DFT results

MgZnO2 [P4/mmm, tetragonal], 3/3 superlattice by HSE06 => calculated bandgap 3.59 eV [experiment: Mg0.5Zn0.5O (alloy): band gap = 4.5 eV (film, metastable solid solution)]
Ga2AlInPAs3 [Pmm2], 2 + 2 superlattice by HSE06 => calculated bandgap 1.33 eV
Hg5ZnSeSTe4 [P3m1, trigonal], 2/2 superlattice by GGA-PBEsol => calculated bandgap 0.00 eV
NbTaCo3Ir [R3m, rhombohedral] by r2SCAN+rVV10 => calculated bandgap 0.00 eV
NbVCr4 [F-43m, cubic], 1/1 superlattice by AM05 => calculated bandgap 0.00 eV
TaPt2Ni [I4/mmm, tetragonal] by GGA-PBEsol => calculated bandgap 0.00 eV
BSe, nanosheet, parallel bilayer, Se-on-B stacking by HSE06+D3 => calculated bandgap 3.29 eV
Co2Ir2Rh [P4/n, tetragonal], 2/2 superlattice by GGA-PBEsol => calculated bandgap 0.00 eV
HgCdSTe [R3m, rhombohedral] by r²SCAN => calculated bandgap 0.00 eV
Cs2Zn2AsP [P-6m2, hexagonal], 1/1 superlattice by r2SCANh => calculated bandgap 1.06 eV
PbZnSeTe, nanosheet, 2L, θ = 180°, Se-over-hollow registry by HISS => calculated bandgap 1.67 eV
Ag2BrI, sheet, two layers, parallel, I over a hollow by HSE06@PBE => calculated bandgap 2.27 eV
CsRbMgCdSb2 [Pm], 2 + 2 superlattice by r²SCAN => calculated bandgap 0.55 eV
Nb2Pd3Pt3 [Pmmn, orthorhombic], 2/2 superlattice by HSE06 => calculated bandgap 0.00 eV
Ca2MgBeSb2H2 [P3m1, trigonal], 3/3 superlattice by GLLB-SC => calculated bandgap 1.33 eV
ZnGa2S4 [P-42m] by HSE06 => calculated bandgap 3.20 eV
Ba2CoGe [R3m, rhombohedral] by PBEsol+DMFT => calculated bandgap 0.00 eV
Fe2GaGe [Fm-3m, cubic] by GGA-PBEsol => calculated bandgap 0.00 eV
ScSbIn2O6 [R3, rhombohedral], 2/2 superlattice by PBEsol0 => calculated bandgap 3.09 eV
CsSrSb [P4/nmm] by DD-r2SCANH => calculated bandgap 2.39 eV
FeReAu2Ga4 [Pmm2, orthorhombic], 1/1 superlattice by GGA-PBEsol => calculated bandgap 0.00 eV
CaF2 [Fm-3m] by DD-PBE0 => calculated bandgap 12.53 eV [experiment: band gap = 12.2 eV]
Ti2Cr [I4/mmm, tetragonal] by AM05 => calculated bandgap 0.00 eV
A15 Mo3Ir by HSE06 => calculated bandgap 0.00 eV [experiment: band gap = 0 eV (a metal, no gap)]
YLuAg2Te4 [P-3m1], 1 + 1 superlattice by r²SCAN => calculated bandgap 0.89 eV
Hf2WAl2Ga [C2/m, monoclinic] by HSE06 => calculated bandgap 0.00 eV
SrCaO2 [P-3m1, trigonal], 3/3 superlattice by MVS => calculated bandgap 3.93 eV
NbS2H, sheet, two layers, turned 180°, S over Nb by LDA => calculated bandgap 1.86 eV
Fe2Co2Al3Si [P4/mmm, tetragonal], 4/4 superlattice by PBEsol+DMFT => calculated bandgap 0.00 eV
FeCo3Ga2 [Cmmm, orthorhombic] by PBEsol+DMFT => calculated bandgap 0.00 eV
Fe4RbKSe4 [P4/nmm, tetragonal], 2/2 superlattice by r²SCAN => calculated bandgap 0.00 eV
Ca2Ni3CuSiGe [P3m1, trigonal], 2/2 superlattice by r²SCAN => calculated bandgap 0.00 eV